Simulation summary

| formula | space group | functional | plasma energy [eV] | root-mean-square Fermi velocity [×10⁵ m/s] | ρ·λ [×10⁻¹⁶ Ω m²] | lowest Drude plasma frequency [eV] | maximum plasma frequency [eV] | ρλ product along the best axis [×10⁻¹⁶ Ω m²] |
|---|---|---|---|---|---|---|---|---|
| CaY3Ag4 | P4/mmm | r2SCAN | 4.63 | 5.74 | 13.7 | 4.39 | 4.74 | 12.9 |
| monoclinic Th$_{2}$Co | C2/m | r2SCAN | 4.42 | 4.45 | 12.2 | 3.20 | 5.15 | 8.81 |
| V12CrGe3 | Pmmm | r2SCAN | 2.35 | 1.80 | 17.5 | 2.29 | 2.44 | 17.1 |
| orthorhombic RuCuAl$_{2}$ | Cmme | r2SCAN | 3.23 | 3.19 | 18.4 | 2.93 | 3.53 | 16.0 |
| HfNbSn4 | I4/mcm | r2SCAN | 3.50 | 4.39 | 18.8 | 2.91 | 4.46 | 11.6 |
| Ni3Pd2Se8 | C2/m | r2SCAN | 2.63 | 3.32 | 25.9 | 2.20 | 3.00 | 21.1 |
| orthorhombic Zr$_{5}$Co$_{2}$Au$_{2}$ | Cmce | r2SCAN | 2.05 | 1.86 | 24.2 | 1.66 | 2.41 | 18.7 |
| monoclinic W$_{2}$RhPt$_{2}$ | C2/m | r2SCAN | 5.44 | 4.95 | 8.93 | 3.89 | 6.76 | 5.79 |
| monoclinic Ba$_{8}$NiAgAu$_{2}$ | P2/m | r2SCAN | 2.04 | 3.07 | 39.9 | 1.80 | 2.20 | 33.6 |
| hexagonal Mg$_{2}$PtGe | P6$_{3}$/mmc | r2SCAN | 4.14 | 8.10 | 24.1 | 2.36 | 4.79 | 18.2 |
| tetragonal Y$_{3}$TiPt$_{12}$ | P4/mmm | r2SCAN | 3.55 | 3.65 | 16.5 | 2.91 | 3.84 | 13.9 |
| rhombohedral NaBaIr | R$\bar{3}$m | r2SCAN | 3.22 | 4.95 | 25.6 | 0.43 | 3.93 | 17.2 |